First-principles data

Task: estimate the r2SCAN on r2SCAN+rVV10 geometries result for an O atom (bonded to H and C, and to Hf of the surface; donating an H bond to O) of intact adsorbed hexafluoroacetylacetone (enol) on F/a-HfO$_2$ at 6.7 F atoms nm⁻² (surface concentration Γ = 0.84 nm⁻²) (remark: one small patch, and a learned potential made the glass; the surface is metastable, as it has a lower form; a bond of the surface opens).
Answer: Bader charge of O (ground state) -1.24 e, Bader charge of O (with the core hole, counting its charge) -0.76 e and adsorbate's gain of Bader electrons with the core hole (which overstates the charge transfer) 0.20

Task: estimate the r2SCAN result for interstitial Ti in wurtzite AlN in P63mc (charge +2, 2 unpaired electrons).
Answer: on-site force constant of Ti (softest direction) 21.9 eV/Å², on-site force constant of Ti (intermediate direction) 25.6 eV/Å² and on-site force constant of Ti (stiffest direction) 26.4 eV/Å²

Q: What does optB88-vdW//rev-vdW-DF2 give for HCOO_ad on the rhodium (111) facet already bearing Cp ligands at a surface density of 1.3 nm⁻² (lateral cell area: 1.57 nm²) (remark: the same calculation in rev-vdW-DF2 missed its lab check on clean surfaces)?
A: The formation energy (against H2O(g), CH4(g) and H2(g)) is 0.84 eV.

Q: What does r2SCAN give for an O atom (bonded to 2 In, 1 Ga and 1 Zn; to 2 In and 1 Zn without the defect; 2.82 Å from the defect) at interstitial H (charge -1; as a hydroxyl; nearest metals Zn at 2.3 Å, In at 2.5 Å, Zn at 2.6 Å, In at 2.8 Å and In at 2.8 Å) in amorphous indium gallium zinc oxide with an atomic ratio of In:Ga:Zn = 2:1:3 (remark: not checked against measurements; a learned potential made the glass; it may ionize in a larger cell; metals trap two of the electrons, and in HSE06 such forms are almost never as stable as charge +1; without the cell's charged background, about 0.2 eV higher per unit of positive charge; with the core hole its sign may differ)?
A: The initial-state O 1s binding-energy shift (relative to its element's mean in the defect-free film) is 0.06 eV and the initial-state O 1s binding-energy shift (relative to the same atom without the defect) is 0.04 eV.

Q: What does transition-state theory on HSE06-D3(BJ)//r2SCAN+rVV10 give for the reaction O-SnBr3* + H2O → O-SnBr2(OH)* + HBr (co-reactant's ligand exchange; following O-H* + SnBr4 → O-SnBr3* + HBr; the grafted Sn is bonded to one O and one OH of the surface) on hydroxylated (111) surface of bixbyite-type In$_2$O$_3$, bearing 3.4 bridging OH groups per square nanometre (lateral cell area of 1.78 nm²) (remark: r2SCAN+rVV10 missed its lab check on barriers; a higher saddle may lie on the way; a lower path may exist; the barrier may be largely the molecule's release from another site; the products lie above the transition state)?
A: The log10 of the rate constant of crossing the barrier in s⁻¹ (from the adsorbed state, 400 °C) is 3.0.

Q: What does RPBE//rev-vdW-DF2 give for CH3I adsorbed on Al-terminated D023-ZrAl3(110) (remark: the same calculation in rev-vdW-DF2 missed its lab check)?
A: The adsorption energy (negative if bound) is -0.06 eV and the formation energy (against CH4(g), HI(g) and H2(g)) is 0.68 eV.

Task: estimate the HSE06 result for interstitial H near the interface of amorphous La2O3 on amorphous HfO2 (2.6 Å into the amorphous HfO2 from interface 1, bonded to 1 O at charge +1, bonded to 1 Hf + 2 La at charge -1) (remark: one site in one model; not converged with the cell's size; its depth differs with its charge; this method missed its lab check).
Answer: transition level above valence band of amorphous La2O3 (+1/-1) 2.88 eV, transition level below conduction band of amorphous La2O3 (+1/-1) 1.85 eV, transition level above valence band of amorphous HfO2 (+1/-1) 3.55 eV and transition level below conduction band of amorphous HfO2 (+1/-1) 2.00 eV

Q: What does PBEsol give for the band of the O-H stretch of hydrogen-bonded OH bonded to Si and Zr (one mode per cell) at the reacting site after the step O-SiMe3* + ZrCl4 → O-ZrCl3* + SiMe3Cl (earlier: SiMe3(NMe2) binds at O-H and loses NMe2 as HNMe2) on α-cristobalite SiO2(101) with 4.9 single silanols per nm² (1.6 nm² cell) (remark: such values missed their lab check in r2SCAN+rVV10; the product may have lower forms)?
A: The harmonic wavenumber is 3297 cm-1.